compound, symmetry, case, method, remark, result
triclinic SnRbSe₂S, "P1̄, #2", -, MACE-MPA-0 (machine-learned potential), -, G_Hill 5.25 GPa; VRH Young's modulus 14.06 GPa; ν (Hill average) 0.341
orthorhombic ZnMg₅Ni₄Sr₂, "Cmmm, #65", -, PET-OMat-S (machine-learned potential), -, G_Hill 28.23 GPa; VRH Young's modulus 71.51 GPa; Γ-point frequency of the computational cell's topmost phonon branch 352.8 cm⁻¹; ν (Hill average) 0.266; polycrystalline longitudinal sound velocity 4.641 km s⁻¹; polycrystalline transverse sound velocity 2.619 km s⁻¹
monoclinic Al₃GaInSb₅(010) slab, "Cm, #8", 6.6-Å-thick slab, DFT (PBEsol), -, ionisation energy 4.85 eV
tetragonal Al₄PtGe(101) slab, "P4/mmm, #123", 3.4-Å-thick slab, HISS+SOC, -, workfunction 4.18 eV
orthorhombic GaNb₄Te₆Se₂, "Imm2, #44", "neutral Nb_Te defect (site 2 of 3), 26-site supercell", optB88-vdW, -, DOS within ~0.4 eV of EF 0.576 states/eV per atom
trigonal Zr₆ON, "P312, #149", -, MACE-MPA-0 (machine-learned potential), -, formation enthalpy -1.17 eV/atom
FeCo2Ga, Fm-3m, "Ti substituting for Ga, 1 in 8", DFT (PBEsol), -, ΔE_sub -0.01 eV
trigonal Zn₂CdSTe₂(112̄0) slab, "P3m1, #156", 6.4-Å-thick slab, r2SCAN+SOC, -, ionisation energy 5.59 eV
orthorhombic PtMo₅Nb₆(001) slab, "Immm, #71", 6.8-Å-thick slab, HSE06 hybrid DFT, doubtful: it includes the strain energy of another functional's geometry, E_surf 3.31 J/m2
RhTaO4, P2/c, "(001) surface, 7.7 Å film", r2SCAN meta-GGA, -, E_surf 1.86 J/m2
orthorhombic Ir₄Ba₃Ge₁₆, "Fmmm, #69", "neutral v_Ge defect (site 1 of 4), 46-site supercell", r2SCAN meta-GGA, -, average outward relaxation of the first-neighbor shell around the defect 0.078 Å; maximum host-atom displacement 0.119 Å
monoclinic AuSrSbTe₃(010) slab, "P2₁/m, #11", 4.4-Å-thick slab, HSE06 hybrid DFT, -, theoretical direct band gap 1.436 eV